Computed values

## β-Ga2O3 (C2/m), Fe on Ga's site next to Hf on Ga's site, in its lowest form at each charge
DFT (r2SCAN) results
remark: not checked against measurements
relaxation volume at charge +1, Fermi level at the top of the valence band: 9.5 Å3
Ω_rel for q = +1 with EF at the conduction-band minimum: 16.7 Å3

## Nb_1 on Pd(100)
DFT (PBEsol) results
remark: the same calculation in r2SCAN+rVV10 missed its lab check on barriers; the adatom is metastable, as it's lower once it enters or rearranges the surface
surface migration energy by the hopping mechanism, easiest direction: 1.828 eV
energy barrier for the exchange mechanism with a surface atom: 0.313 eV

## HfF4(100) with one added HfF4 unit, reaction Hf* + 4 F* + HNMe2(g) → HfF3(NMe2)(g) + HF(g) at the added Hf atom (originally bonded to 6 F), 1.52 nm² cell
RPBE//r2SCAN+rVV10 results
remark: r2SCAN+rVV10 missed its lab check on which materials etch
net reaction energy per atom removed: 1.05 eV

## Si(OH)3-Ge(SiH3)3 + F⁻ in water, first intermediate of Si-Ge bond cleavage (cluster model of SiGe), 3 further explicit waters, etchant at 1 mol/L, associative path; at this point: adduct
B3LYP-D4/C-PCM results
r(Si–Ge_leaving): 2.407 Å
new Si–F bond length: 1.821 Å
angle between the newly formed bond and the leaving-group bond: 86 deg